Computed values

We ran r2SCAN ΔSCF on the O vacancy in ordered Hf0.5Zr0.5O2 (Pc) (polar orthorhombic phase, Hf and Zr in alternate (001) planes, charge -2, on the O site with 2 Hf at 2.13 to 2.25 Å and 2 Zr at 2.13 to 2.26 Å, atom: Zr with 6 O at 2.09 to 2.51 Å, 2.0 Å from the defect) (remark: such values missed their lab check, which had only other elements) and found that its Zr 3d BE shift due to initial-state effects, relative to the perfect lattice is -1.67 eV.